DFT results

The reaction Si-O + H2 → Si-H + H-O of one molecule with one Si-O bond in non-crystalline Zn2SiO4 (at one 1.65 Å bond selected for low product energy, attacked Si coordinated by 4 O, leaving O by 1 Si and 2 Zn, its other bonds at 91° and 111° to the breaking bond) was studied in r2SCAN on r2SCAN+rVV10 geometries (remark: not checked against measurements; a learned potential made the glass; the search is unsure in glasses with a metal), where its pre-reactive complex energy relative to the separated reactants (free molecule and empty glass) equals 0.29 eV.
Within HSE06 on r2SCAN geometries, an O atom (bonded to 1 In, 2 Ga and 1 Zn; 3.21 Å from the defect) at interstitial H (charge -1; as a hydroxyl; nearest metals Ga at 2.4 Å, Zn at 2.6 Å, In at 3.0 Å, Ga at 3.1 Å and Ga at 3.5 Å) in In-Ga-Zn oxide (amorphous, 1:2:1 metal atomic ratio) (remark: such values missed their lab check; a learned potential made the glass; it may ionize in a larger cell; metals trap two of the electrons, and in HSE06 such forms are almost never as stable as charge +1) is found to have a C_Q(¹⁷O) of 4.56 MHz.